formula, case, functional, remark, initial-state O 1s binding-energy shift (relative to its element's mean in the defect-free film) [eV], initial-state O 1s binding-energy shift (relative to the same atom without the defect) [eV]
non-crystalline In–Ga–Zn oxide with [In]:[Ga]:[Zn] = 1:4:1, "O atom (bonded to 2 In and 2 Ga; 3.84 Å from the defect) at interstitial H (charge +1; as a hydroxyl; nearest metals Ga at 2.3 Å, Zn at 2.3 Å, Ga at 2.4 Å, Ga at 2.5 Å and In at 2.8 Å)", r2SCAN, "not checked against measurements; a learned potential made the glass; without the cell's charged background, about 0.2 eV higher per unit of positive charge; with the core hole its sign may differ", 0.23, 0.08